Calculated properties

DFT-HSE06 gives substitutional Ru on the Ga site in zinc-blende GaAs (space group F-43m) (most favourable atomic arrangement for each defect charge) a ΔV_rel (q = +1, E_F = E_V) of -3.2 Å^3, a relaxation volume (charge state +1, electron reservoir at the CBM) of 15.6 Å^3, a change in formation energy per unit tensile biaxial strain in the (001) plane for charge state +1 with the Fermi level at the valence band maximum of 16 meV/% and a strain derivative of the defect formation energy under uniaxial tension along [110], charge state +1, Fermi level at the VBM of 8 meV/%.

DFT-PBEsol gives Al diffusion along the Σ7 (21-30)[0001] symmetric tilt grain boundary in hcp Ru (remark: the same calculation in r2SCAN missed its lab check; may depend on the cell's width) a vacancy-mediated migration barrier of substitutional Al on Ru sites along [0001], as an Al–vacancy pair of 1.92 eV and an Al interstitial/interstitialcy migration energy, [4-510] direction of 3.64 eV.

DFT-r2SCAN predicts that oxygen trapped by the platinum vacancy in Al2Pt (space group Fm-3m) (O adjacent to 3 Al) (remark: not checked against measurements; the lowest interstitial has a host atom off its site, which may take a high barrier to reach; in the undisturbed crystal it would dissolve less, bind to vacancies more strongly and perhaps move faster) has a vacancy trapping energy of interstitial oxygen neglecting zero-point energy (positive when trapping is favorable) of 1.80 eV and an E_b of interstitial O to the vacancy (with ZPE, E_b > 0 for attraction) of 1.80 eV.

HISS gives an interface-adjacent O interstitial in the Al2O3/GaN(0001) heterostructure (2.2 Å into the GaN from interface 1, the Ga face, (0001), of GaN against Al2O3, bonded to 4 Ga at charge +2, bonded to 3 Ga at charge -2, Fermi level at the VBM of GaN, against O2 molecules) (remark: one site in one model; includes a wider rearrangement of the stack; the defect moves or rebonds away from this site; not checked against measurements) a defect formation energy E_f for q = +2 of -2.52 eV.

RPBE predicts that substitutional Mn on a Si site at the C54 TiSi2(001)/N-terminated wurtzite AlN(000-1) coincidence interface (interfacial area of 0.79 nm² per solute, 4:9 surface-cell matching, rotated 0.1°, strains of 2.5% and 1.9% applied to AlN, a the shortest and c the longest lattice axis) (remark: the same calculation in r2SCAN missed its lab check; an idealized interface, with no sites tried inside the AlN; the conductor would break within itself first; the fracture surfaces are metastable) has a solute-induced change in the work of separation per solute atom in the Rice-Wang model, solute on the TiSi2 side after fracture (negative = embrittling) of 0.23 eV.

DFT-HSE06 predicts that substitutional Co on the Ti site in tetragonal TiSrO3 (total magnetic moment 3 μB for q = 0 and 4 μB for q = -1, metastable configuration at q = 0) (remark: depends on the cell's size; may include a distortion of the host itself; such values missed their lab check) has a ħΩ (charge 0, 0/-1 configuration coordinate) of 39 meV, a ΔE_rel at q = -1, initial geometry q = 0 of 1.33 eV, a Huang–Rhys S of the final charge state -1 after a vertical transition at the geometry of charge state 0 of 30, a ħΩ (charge -1, 0/-1 configuration coordinate) of 38 meV and an emission bandwidth at 0 K for electron capture by a center of charge 0 of 0.58 eV.

optB88-vdW//rev-vdW-DF2 gives the reaction CHCHCHCHCC* → CCHCHCHCC* + H* on Rh(100) (remark: not checked against measurements) a ΔE_rxn (species adsorbed separately) of -0.06 eV.

TASK predicts that defect complex of N_O and H near the interface of amorphous Al2O3 on amorphous InGaZnO4 (2.7 Å into the a-Al2O3 from interface 1) (remark: one site in one model; a metastable level in HSE06; the glass itself may hold the carrier; the same calculation in HSE06 missed its lab check) has a +1/0 CTL referenced to the VBM of amorphous InGaZnO4 of 0.28 eV.

r2SCAN on r2SCAN+rVV10 geometries gives a Cl atom (bonded to Mo, and to Zr of the surface; one of 2 alike) of intact adsorbed MoOCl4 on ZrO2(-111) (monoclinic, hydroxylated, bridging OH at 4.5 nm⁻²) (surface coverage 0.75 nm⁻²) (remark: a bond of the surface opens) a ground-state partial charge on Cl from Bader analysis of -0.66 e, an atoms-in-molecules (AIM) charge on Cl with the core vacancy present and its charge counted of 0.03 e, a Bader electrons gained by the adsorbate upon core-hole creation (overestimates the charge transfer) of 0.21 and a range (max − min) of Cl 2p3/2 shifts over like atoms in the initial-state approximation of 0.35 eV.

PBEsol ΔSCF on r2SCAN+rVV10 geometries predicts that an N atom (in NH2; bonded to 2 H, and to Ga of the surface; accepting an H bond from O) of the adsorbed product of the step OH* + NH3 → NH2* + H2O on (010) β-Ga2O3 hydroxylated to 5.8 bridging and 5.8 terminal OH/nm² (surface coverage 0.73 nm⁻²) (remark: its lab check passed, but had no case like this; the product may have lower forms) has a binding energy E_b of the nitrogen 1s level with respect to the vacuum level of the surface without adsorbates (calibrated to one measured line) of 403.15 eV.

optB86b-vdW on r2SCAN geometries gives vanadium diffusing by the vacancy mechanism in WSi2 (space group I4/mmm) (substitutional on the W site, paired with V_W) (remark: not checked against measurements; may not be converged with the cell's size) an impurity–vacancy binding energy (positive if attractive) of -0.03 eV.

DFT-PBEsol predicts that zinc blende Al0.75Sc0.25N with Ca on 4.17% of the cation sites and Si on 4.17% of the cation sites (stress-free, one quasi-random Al32Sc12Si2Ca2N48 cell) (remark: not checked against measurements) has a unit-cell dimension a of 4.519 Å.

PBEsol ΔSCF on r2SCAN+rVV10 geometries gives a C atom (in C8H18N2Ni; bonded to 3 H and C; C-C 1.50 Å) of the adsorbed product of the step Si-H* + Ni(iPr-amd)2 → Si-Ni(iPr-amd)* + HiPr-amd (iPr-amd = N,N'-diisopropylacetamidinato) on Si(100)-(2×1):H with H–Si–Si–H dimers (surface coverage 0.85 nm⁻²) (remark: not checked against measurements; the product may have lower forms) a ΔE_B(C 1s) relative to C bound to 4 H in CH4(g) of -0.39 eV.

r2SCAN molecular dynamics gives one impact of a neutral 25 eV Ar atom on α-quartz SiO2(0001) with 9.7 geminal silanols per nm² (incident along the normal, aimed at a point 0.1 Å from the highest Si atom, on a line that passes 1.36 Å from O at the top and 1.42 Å from O 0.2 Å below the top, slab at 0 K, depths below the host's highest atom, negative above it) (remark: the total energy wasn't well conserved; one trajectory, not a mean) a slab KE at t = 60.6 fs of 10.79 eV, a slab KE at t = 84.6 fs of 9.33 eV, a slab KE at t = 108.6 fs of 9.79 eV, a slab KE at t = 132.6 fs of 9.37 eV, a slab KE at t = 156.2 fs of 11.16 eV and a slab KE at t = 197.2 fs of 9.13 eV.

DFT-HSE06 predicts that a vacancy–P defect pair (V_Ge–P_Ge) in zinc-blende SiGe (alloy with ordered site occupancy, spin-only moment 1 μ_B at charge state 0, 0 μ_B at charge state -1) (remark: the same atoms are lower as another defect; it has rearranged away from the named sites; the carrier changes its orbital on the way; one vibration describes it poorly; such barriers missed their lab check, and real ones can be far lower) has a Marcus hole-capture barrier, q = -1 of 0.07 eV.

DFT-r2SCAN predicts that Pd diffusing by the vacancy mechanism in RhSi (space group Pnma) (at a Rh lattice site with a paired Rh vacancy, cell axes ordered b < a < c) has a QTAIM (Bader) net atomic charge of Pd at the saddle point of -0.66 e, a Pd magnetic moment at the saddle point of 0 μ_B, a transition-state relaxation volume of 3.3 Å^3, a minimum Pd-Si distance at the transition state of 2.41 Å and a minimum Pd-Rh distance at the transition state of 2.89 Å.